First-principles data

Compound	Space group	Case	Functional	Density of states within about 0.4 eV of the Fermi level [states/eV per atom]
TaTiAl8	P2/m	-	r2SCAN+SOC	0.475
PbSi4Ge5	I-4m2	As-for-Ge substitution (site 1 of 3), 1 out of 25	GGA-PBE	0.150
ω-WB2	-	C-for-B substitution (site 2 of 3), 1 out of 32	GGA-PBE	0.306
Al2NP	R-3m	-	LAK	0.159
C14 Mg2Y	P63/mmc	neutral Y vacancy defect, 36-atom simulation cell	r2SCAN meta-GGA	0.944
Hf4C3N	Pm-3m	-	PBEsol+SOC	0.185
tetragonal WB	-	(110) facet, slab thickness = 5.5 Å	r2SCAN meta-GGA	0.417
Ti3C2F	P-4m2	N-for-C substitution, 1 out of 8	GGA-PBE	0.701